r2SCAN+rVV10 predicts that Ba3HfP3 (space group P21/c, #14) has a resistivity–mean free path product along the worst axis of 384 ×10⁻¹⁶ Ω m². r²SCAN predicts that La2As4O9 (space group P-1, #2) has an average QTAIM charge of La of 2.26 e, an average QTAIM charge of As of 1.76 e and an average QTAIM charge of O of -1.28 e. r²SCAN predicts that YAg2F6 (space group Immm, #71) has a per-atom electron population of the occupied Ag(4d) states of 9.6, an occupied Ag 4d band center relative to the Fermi level of -1.54 eV, a per-atom electron population of the occupied Y(4d) states of 0.9, an occupied Y 4d band center relative to the Fermi level of -4.51 eV, a per-atom electron population of the occupied F(2p) states of 5.6 and an occupied F 2p band center relative to the Fermi level of -3.72 eV. r²SCAN gives Ti4CuAlN2 (space group P-6m2) an E_form of -1.1 eV atom⁻¹.